Q: What does PET-MAD-S 1.6+D3(BJ) (machine-learned potential) give for the (11-20) facet of yttrium indium selenide YInSe3 [#161] (slab thickness = 3.5 Å)?
A: The surface energy γ is 0.7 J/m2.

Q: What does HSE06 give for the (100) facet of intermetallic ScNbPt2Sn2 [#31] (slab thickness = 8.8 Å) (remark: doubtful: it includes the strain energy of another functional's geometry)?
A: The surface energy γ is 1.9 J/m2.